DFT results

* Nb6Cu7 (space group R-3m): PET-MAD-S 1.6 (machine-learned potential) atomic volume 14.5 Å^3/atom
* InSb2Te4 (space group C2/m): rev-vdW-DF2 atomic volume 31.8 Å^3/atom
* RbKCu₂H₄ (space group F4̄3m): GGA-PBEsol atomic volume 13.9 Å^3/atom
* Mn₂RuSn (space group F4̄3m): GGA-PBEsol (remark: doubtful) atomic volume 14.0 Å^3/atom
* TaW₅Mo (space group Fmm2): EAM (force field) atomic volume 16.1 Å^3/atom
* IrCo₄Al₅ (space group P4/mmm): PET-OMat-S (machine-learned potential) atomic volume 12.1 Å^3/atom
* Fe5Ir4 (space group I4/mmm): GGA-PBEsol atomic volume 12.2 Å^3/atom
* Au₄Cu₅Zn (space group C2/m): r²SCAN atomic volume 14.2 Å^3/atom
* Cu₃AgGe₄P₄S₄ (space group R3m): PET-MAD-S 1.6 (machine-learned potential) atomic volume 19.5 Å^3/atom
* Cd₅HgSe₆ (space group P31m): vdW-DF2 atomic volume 31.7 Å^3/atom
* Ga₅PNAs₂Sb (space group Cm): PET-OMAD-S (machine-learned potential) atomic volume 20.3 Å^3/atom
* Ir₃B₂ (space group Fdd2): r²SCAN atomic volume 11.9 Å^3/atom